{"formula": "Ba6Al5N", "sg": "R-3c", "xc": "r2SCAN", "DOS(EF) [per eV per atom]": 0.53}
{"formula": "Pt₂SrSbAs", "sg": "P4/nmm", "xc": "r2SCAN", "DOS(EF) [per eV per atom]": 0.53}